Relaxed structures from a DFT study of N at the Σ7 (321)[-111] symmetric tilt grain boundary in fcc Cu

They can include metastable forms and reference structures, such as a clean host or a free molecule. Learned potentials proposed many of the starting structures, and made any amorphous part.

A slab (Cu200N), relaxed in r2SCAN with the first 32 atoms held:
201
Lattice="8.2576 -3.8621 0 8.2576 7.7243 0 0 0 36.37" pbc="T T F"
Cu 4.974 -0.899 16.291
Cu 11.168 -0.899 16.291
Cu 9.103 2.963 16.291
Cu 15.297 2.963 16.291
Cu 6.921 -2.365 17.173
Cu 4.856 1.497 17.173
Cu 11.05 1.497 17.173
Cu 8.985 5.359 17.173
Cu 0.884 0.216 17.443
Cu 7.078 0.216 17.443
Cu 5.014 4.078 17.443
Cu 11.207 4.078 17.443
Cu 2.869 -1.207 17.562
Cu 9.063 -1.207 17.562
Cu 6.998 2.655 17.562
Cu 13.192 2.655 17.562
Cu 5.237 -0.889 18.631
Cu 11.431 -0.889 18.631
Cu 9.366 2.973 18.631
Cu 15.559 2.973 18.631
Cu 3.312 0.571 19.028
Cu 9.506 0.571 19.028
Cu 7.441 4.433 19.028
Cu 13.635 4.433 19.028
Cu 9.502 -2.153 19.629
Cu 7.438 1.709 19.629
Cu 13.631 1.709 19.629
Cu 11.566 5.571 19.629
Cu 7.442 -0.772 19.793
Cu 5.377 3.09 19.793
Cu 11.571 3.09 19.793
Cu 9.506 6.952 19.793
Cu 9.115 -2.843 6.509
Cu 7.05 1.019 6.508
Cu 13.243 1.019 6.51
Cu 11.179 4.881 6.509
Cu 2.889 -0.376 6.901
Cu 9.081 -0.376 6.9
Cu 7.017 3.486 6.902
Cu 13.21 3.486 6.902
Cu 4.953 -1.747 7.311
Cu 2.889 2.115 7.31
Cu 9.082 2.115 7.311
Cu 7.018 5.977 7.311
Cu 7.006 -3.141 7.755
Cu 4.941 0.721 7.755
Cu 11.134 0.721 7.755
Cu 9.07 4.583 7.755
Cu 6.993 -0.692 8.221
Cu 4.928 3.17 8.223
Cu 11.121 3.17 8.222
Cu 9.057 7.032 8.222
Cu 9.063 -2.033 8.763
Cu 6.998 1.828 8.763
Cu 13.192 1.829 8.764
Cu 11.127 5.691 8.764
Cu 2.888 0.458 9.226
Cu 9.081 0.458 9.225
Cu 7.017 4.32 9.226
Cu 13.21 4.32 9.227
Cu 4.958 -0.921 9.695
Cu 11.151 -0.921 9.695
Cu 9.086 2.941 9.695
Cu 15.28 2.942 9.695
Cu 7.019 -2.304 10.172
Cu 4.954 1.558 10.172
Cu 11.147 1.558 10.173
Cu 9.083 5.42 10.172
Cu 0.829 0.165 10.643
Cu 7.023 0.164 10.642
Cu 4.959 4.026 10.644
Cu 11.152 4.026 10.643
Cu 2.897 -1.21 11.131
Cu 9.091 -1.21 11.13
Cu 7.026 2.652 11.13
Cu 13.219 2.652 11.131
Cu 2.897 1.276 11.598
Cu 9.091 1.276 11.597
Cu 7.026 5.139 11.597
Cu 13.219 5.139 11.598
Cu 4.961 -0.096 12.08
Cu 11.154 -0.096 12.08
Cu 9.089 3.767 12.08
Cu 15.283 3.767 12.08
Cu 7.033 -1.479 12.573
Cu 4.969 2.382 12.574
Cu 11.161 2.383 12.574
Cu 9.097 6.245 12.574
Cu 9.091 -2.878 13.034
Cu 7.027 0.984 13.033
Cu 13.22 0.984 13.034
Cu 11.156 4.846 13.034
Cu 2.897 -0.373 13.524
Cu 9.09 -0.374 13.523
Cu 7.026 3.489 13.523
Cu 13.219 3.489 13.524
Cu 4.971 -1.744 13.963
Cu 2.907 2.118 13.963
Cu 9.1 2.118 13.963
Cu 7.035 5.98 13.963
Cu 7.027 -3.119 14.481
Cu 4.963 0.743 14.481
Cu 11.155 0.743 14.481
Cu 9.091 4.605 14.48
Cu 7.053 -0.684 15.02
Cu 4.988 3.178 15.02
Cu 11.181 3.177 15.021
Cu 9.117 7.041 15.021
Cu 9.082 -2.077 15.371
Cu 7.017 1.785 15.37
Cu 13.21 1.785 15.371
Cu 11.146 5.647 15.37
Cu 2.907 0.518 15.898
Cu 9.101 0.518 15.897
Cu 7.036 4.381 15.898
Cu 13.23 4.38 15.898
Cu 7.444 -3.173 20.479
Cu 5.381 0.687 20.478
Cu 11.573 0.687 20.478
Cu 9.508 4.548 20.478
Cu 5.399 -1.771 20.981
Cu 3.335 2.089 20.978
Cu 9.526 2.089 20.977
Cu 7.461 5.954 20.98
Cu 3.299 -0.41 21.387
Cu 9.492 -0.413 21.387
Cu 7.425 3.451 21.385
Cu 13.619 3.452 21.388
Cu 1.249 0.925 21.912
Cu 7.443 0.925 21.92
Cu 5.377 4.788 21.915
Cu 11.571 4.786 21.914
Cu 5.388 2.34 22.346
Cu 11.578 2.34 22.349
Cu 9.517 6.202 22.344
Cu 7.453 -1.52 22.353
Cu 5.37 -0.138 22.872
Cu 11.561 -0.14 22.869
Cu 9.494 3.717 22.867
Cu 15.689 3.724 22.87
Cu 3.309 1.236 23.334
Cu 9.505 1.229 23.334
Cu 7.441 5.095 23.332
Cu 13.636 5.097 23.335
Cu 3.31 -1.251 23.791
Cu 9.501 -1.25 23.793
Cu 7.433 2.611 23.795
Cu 13.627 2.612 23.79
Cu 1.245 0.123 24.281
Cu 7.44 0.127 24.304
Cu 5.374 3.987 24.286
Cu 11.565 3.986 24.284
Cu 7.442 -2.346 24.774
Cu 5.37 1.515 24.762
Cu 11.562 1.511 24.764
Cu 9.502 5.374 24.752
Cu 3.31 2.889 25.248
Cu 9.497 2.878 25.247
Cu 7.434 6.752 25.245
Cu 5.374 -0.975 25.251
Cu 3.307 0.394 25.713
Cu 9.499 0.389 25.738
Cu 7.438 4.262 25.71
Cu 13.628 4.263 25.712
Cu 9.499 -2.079 26.189
Cu 7.424 1.785 26.208
Cu 13.622 1.785 26.183
Cu 11.558 5.648 26.186
Cu 7.425 -0.696 26.698
Cu 5.373 3.178 26.671
Cu 11.567 3.171 26.669
Cu 9.492 7.029 26.661
Cu 5.356 0.693 27.141
Cu 9.492 4.552 27.132
Cu 7.422 -3.157 27.157
Cu 11.555 0.692 27.153
Cu 5.348 -1.808 27.619
Cu 3.273 2.058 27.597
Cu 9.491 2.072 27.611
Cu 7.413 5.917 27.6
Cu 3.257 -0.46 28.134
Cu 7.407 3.419 28.127
Cu 13.602 3.411 28.108
Cu 9.483 -0.501 28.172
Cu 1.211 0.9 28.597
Cu 5.367 4.844 28.608
Cu 11.535 4.826 28.596
Cu 7.351 1.009 28.667
Cu 5.333 2.372 29.035
Cu 11.586 2.384 29.08
Cu 9.482 6.198 29.057
Cu 7.413 -1.57 29.235
Cu 5.286 -0.168 29.47
Cu 11.613 -0.112 29.476
Cu 9.508 3.726 29.475
Cu 15.652 3.679 29.47
N 8.414 -0.104 29.761
Cu 3.313 1.263 29.851
Cu 9.598 1.296 29.927
Cu 7.465 5.096 29.868
Cu 13.604 5.055 29.865

A slab (Cu200N), relaxed in r2SCAN with the first 32 atoms held:
201
Lattice="8.2576 -3.8621 0 8.2576 7.7243 0 0 0 36.37" pbc="T T F"
Cu 4.974 -0.899 16.291
Cu 11.168 -0.899 16.291
Cu 9.103 2.963 16.291
Cu 15.297 2.963 16.291
Cu 6.921 -2.365 17.173
Cu 4.856 1.497 17.173
Cu 11.05 1.497 17.173
Cu 8.985 5.359 17.173
Cu 0.884 0.216 17.443
Cu 7.078 0.216 17.443
Cu 5.014 4.078 17.443
Cu 11.207 4.078 17.443
Cu 2.869 -1.207 17.562
Cu 9.063 -1.207 17.562
Cu 6.998 2.655 17.562
Cu 13.192 2.655 17.562
Cu 5.237 -0.889 18.631
Cu 11.431 -0.889 18.631
Cu 9.366 2.973 18.631
Cu 15.559 2.973 18.631
Cu 3.312 0.571 19.028
Cu 9.506 0.571 19.028
Cu 7.441 4.433 19.028
Cu 13.635 4.433 19.028
Cu 9.502 -2.153 19.629
Cu 7.438 1.709 19.629
Cu 13.631 1.709 19.629
Cu 11.566 5.571 19.629
Cu 7.442 -0.772 19.793
Cu 5.377 3.09 19.793
Cu 11.571 3.09 19.793
Cu 9.506 6.952 19.793
Cu 9.114 -2.84 6.508
Cu 7.049 1.021 6.508
Cu 13.242 1.021 6.509
Cu 11.178 4.884 6.51
Cu 2.887 -0.373 6.901
Cu 9.08 -0.373 6.9
Cu 7.016 3.489 6.901
Cu 13.209 3.489 6.901
Cu 4.953 -1.744 7.31
Cu 2.887 2.118 7.311
Cu 9.081 2.117 7.31
Cu 7.016 5.979 7.311
Cu 7.005 -3.138 7.754
Cu 4.94 0.724 7.755
Cu 11.133 0.724 7.755
Cu 9.069 4.586 7.754
Cu 6.992 -0.69 8.222
Cu 4.927 3.173 8.222
Cu 11.12 3.172 8.222
Cu 9.056 7.035 8.221
Cu 9.062 -2.031 8.762
Cu 6.997 1.831 8.762
Cu 13.19 1.831 8.763
Cu 11.126 5.693 8.763
Cu 2.887 0.461 9.226
Cu 9.08 0.46 9.226
Cu 7.016 4.322 9.226
Cu 13.209 4.322 9.225
Cu 4.957 -0.919 9.695
Cu 11.15 -0.919 9.696
Cu 9.085 2.943 9.695
Cu 15.279 2.943 9.695
Cu 7.018 -2.303 10.171
Cu 4.954 1.56 10.172
Cu 11.146 1.56 10.172
Cu 9.082 5.422 10.172
Cu 0.829 0.166 10.642
Cu 7.022 0.166 10.642
Cu 4.957 4.028 10.643
Cu 11.151 4.028 10.643
Cu 2.897 -1.208 11.13
Cu 9.09 -1.209 11.129
Cu 7.025 2.653 11.13
Cu 13.219 2.653 11.131
Cu 2.897 1.278 11.598
Cu 9.09 1.278 11.598
Cu 7.025 5.14 11.598
Cu 13.219 5.14 11.597
Cu 4.96 -0.094 12.08
Cu 11.153 -0.094 12.081
Cu 9.089 3.768 12.079
Cu 15.282 3.768 12.08
Cu 7.032 -1.478 12.573
Cu 4.968 2.384 12.574
Cu 11.161 2.384 12.574
Cu 9.096 6.247 12.573
Cu 9.091 -2.877 13.033
Cu 7.027 0.985 13.033
Cu 13.22 0.985 13.033
Cu 11.155 4.848 13.034
Cu 2.896 -0.373 13.523
Cu 9.09 -0.373 13.523
Cu 7.025 3.49 13.523
Cu 13.218 3.49 13.524
Cu 4.971 -1.743 13.963
Cu 2.906 2.119 13.963
Cu 9.099 2.119 13.963
Cu 7.035 5.981 13.963
Cu 7.026 -3.118 14.48
Cu 4.962 0.744 14.481
Cu 11.155 0.745 14.482
Cu 9.091 4.607 14.479
Cu 7.052 -0.683 15.02
Cu 4.988 3.179 15.02
Cu 11.181 3.179 15.021
Cu 9.116 7.041 15.019
Cu 9.081 -2.077 15.371
Cu 7.017 1.785 15.371
Cu 13.211 1.785 15.37
Cu 11.146 5.648 15.371
Cu 2.907 0.519 15.898
Cu 9.1 0.518 15.896
Cu 7.037 4.381 15.898
Cu 13.23 4.381 15.899
Cu 7.446 -3.176 20.479
Cu 5.382 0.687 20.479
Cu 11.574 0.687 20.475
Cu 9.509 4.549 20.477
Cu 5.398 -1.772 20.98
Cu 3.336 2.088 20.977
Cu 9.526 2.088 20.979
Cu 7.462 5.95 20.98
Cu 3.299 -0.413 21.384
Cu 9.493 -0.414 21.39
Cu 7.428 3.448 21.39
Cu 13.62 3.451 21.386
Cu 1.252 0.926 21.917
Cu 7.446 0.924 21.915
Cu 5.38 4.785 21.915
Cu 11.573 4.784 21.912
Cu 7.453 -1.524 22.347
Cu 9.52 6.2 22.345
Cu 5.389 2.337 22.355
Cu 11.581 2.335 22.351
Cu 5.37 -0.14 22.87
Cu 11.565 -0.144 22.863
Cu 9.501 3.718 22.868
Cu 15.695 3.718 22.867
Cu 3.316 1.23 23.333
Cu 9.509 1.229 23.337
Cu 7.446 5.09 23.334
Cu 13.638 5.093 23.335
Cu 3.313 -1.253 23.788
Cu 9.505 -1.252 23.798
Cu 7.441 2.608 23.793
Cu 13.632 2.609 23.785
Cu 1.252 0.119 24.29
Cu 7.441 0.119 24.286
Cu 5.378 3.983 24.289
Cu 11.571 3.984 24.282
Cu 7.444 -2.354 24.761
Cu 5.38 1.51 24.772
Cu 11.572 1.504 24.767
Cu 9.508 5.377 24.76
Cu 5.378 -0.977 25.246
Cu 3.315 2.883 25.243
Cu 9.507 2.879 25.242
Cu 7.442 6.743 25.242
Cu 3.312 0.394 25.722
Cu 9.504 0.388 25.734
Cu 7.444 4.254 25.719
Cu 13.637 4.255 25.712
Cu 9.495 -2.087 26.193
Cu 7.435 1.782 26.189
Cu 13.636 1.784 26.184
Cu 11.564 5.648 26.184
Cu 7.438 -0.694 26.678
Cu 5.379 3.169 26.686
Cu 11.57 3.169 26.663
Cu 9.506 7.038 26.692
Cu 7.444 -3.187 27.147
Cu 11.577 0.695 27.149
Cu 9.503 4.543 27.125
Cu 5.359 0.686 27.154
Cu 5.357 -1.82 27.599
Cu 3.296 2.054 27.593
Cu 9.492 2.051 27.605
Cu 7.422 5.907 27.605
Cu 3.296 -0.49 28.146
Cu 7.427 3.404 28.132
Cu 13.597 3.404 28.116
Cu 9.449 -0.451 28.157
Cu 7.422 0.958 28.597
Cu 5.37 4.828 28.624
Cu 11.54 4.806 28.6
Cu 1.216 0.906 28.691
Cu 9.481 6.175 29.049
Cu 7.404 -1.549 29.057
Cu 5.429 2.348 29.073
Cu 11.583 2.359 29.067
Cu 5.41 -0.176 29.47
Cu 11.614 -0.095 29.507
Cu 9.503 3.712 29.465
Cu 15.642 3.667 29.464
N 10.337 -1.488 29.573
Cu 3.47 1.171 29.906
Cu 9.519 1.305 29.878
Cu 7.463 5.074 29.878
Cu 13.63 5.086 29.861
